compound, space group, system, theory, remark, formation energy [eV/atom]
C28Cl14O6, "P21/c, no. 14", -, r2SCAN+D3(BJ), doubtful: it includes the strain energy of another functional's geometry, -0.2
MgLi2SiTe4, "I-42m, no. 121", -, DFT-LDA, doubtful: it includes the strain energy of another functional's geometry, -0.6
Y2Ag2HfZrS8, C2/m, -, DFT (PBEsol), -, -1.5
AuCu2GeTe4, "Ama2, no. 40", -, SevenNet-0 (machine-learned potential), -, -0.1
SnSeTe, "P1, no. 1", -, r2SCAN+D3(BJ), -, -0.2
Y5ScIn2O2, "Amm2, no. 38", -, DFT (PBEsol), -, -1.5
VMn2Si, "P4/mmm, no. 123", -, r2SCAN meta-GGA, doubtful, -0.3
SiBr3At, "Pmn21, no. 31", -, rev-vdW-DF2, -, -0.9
ScZrFeGe2, C2/m, -, MACE-MPA-0 (machine-learned potential), -, -0.7
Mg3S2Te, Immm, -, r2SCAN meta-GGA, -, -1.4
La3CuPbS7, "P63, no. 173", -, r2SCAN meta-GGA, -, -1.7
Ti3Te4, R-3m, -, rev-vdW-DF2, -, -0.5
Mn2FeAl5, "Amm2, no. 38", -, DFT (PBEsol), -, -0.2
BiNi2GaO6, "R3, no. 146", -, DFT (PBEsol), -, -1.1
Bi3InSe6, "R-3m, no. 166", "17% unlike-species pairs, R-3m ordering", r2SCAN+D3(BJ), -, -0.5
Ni2AgCuIn2, "P3m1, no. 156", -, vdW-DF2, doubtful: it includes the strain energy of another functional's geometry, 0.3